Computed values

* α-Np, (001)-oriented surface, 5.9 Å film: DFT (PBEsol) E_vac − EF 2.89 eV
* KOsF₆ (R-3), (11-20)-oriented surface, 11.3 Å film: HSE06 hybrid DFT electron affinity χ 5.60 eV
* Ca₂Cu₃O₅ (Cmmm): WC volume per atom 11.7 A^3/atom
* La₄AgAl (P4/mmm): vdW-DF-cx DOS within ~0.2 eV of EF 1.172 states/eV per atom
* Hf₃Ir₂RhAl₃ (P-62m), (10-10)-oriented surface, 18.6 Å film: r2SCAN meta-GGA DOS within ~0.2 eV of EF 0.576 states/eV per atom
* Sc5ZrRu6 (Immm), (001) surface, 6.7 Å film: HSE06 hybrid DFT E_vac − EF 4.21 eV
* ScNbPd₁₄ (P4/mmm), neutral Pd vacancy (V_Pd) (site 1 of 5), 32-atom cell: HSE06 hybrid DFT DOS within ~0.4 eV of EF 0.651 states/eV per atom
* Mo₂Al (P-3m1), neutral Mo vacancy (V_Mo), 27-atom cell: DFT (PBEsol) DOS within ~0.4 eV of EF 0.537 states/eV per atom
* Ta₄Nb₃VC₈ (P2/m), neutral native C interstitial (Cᵢ), 32-atom cell, from the pure elements: HSE06 hybrid DFT (remark: doubtful: it includes the strain energy of another functional's geometry) defect formation energy 3.95 eV
* IrNi₆Ag (Fmmm): r2SCAN meta-GGA DOS within ~0.4 eV of EF 1.076 states/eV per atom, spin polarization ratio near the Fermi energy -62.37 %, maximum spin magnetic moment on a single atom 0.770 μB
* CaAg2Sn (Pmmn), (001) surface, 10.6 Å film: DFT (PBEsol) specific surface energy 0.70 J/m²
* MnIn (P4/mmm): PBEsol+DMFT maximum dynamically screened moment of a d shell in the paramagnetic state 3.164 μB, max. d-shell μ_inst 3.385 μB
* Ti₅TaIr₂ (P-4m2), neutral Ti vacancy (V_Ti) (site 2 of 2), 32-atom cell, from the pure elements: optB86b-vdW (remark: doubtful: it includes the strain energy of another functional's geometry) defect formation energy 2.73 eV
* Ca₃LaGe₂ (Pmc2₁), (110)-oriented surface, 8.5 Å film: DFT (PBEsol) specific surface energy 0.93 J/m²
* Pt₂AuCu₅ (I4/mmm): DFT (PBEsol) DOS within ~0.4 eV of EF 0.436 states/eV per atom
* tetragonal PdF₂, (001)-oriented surface, 6.9 Å film: DFT (PBEsol) specific surface energy 0.62 J/m²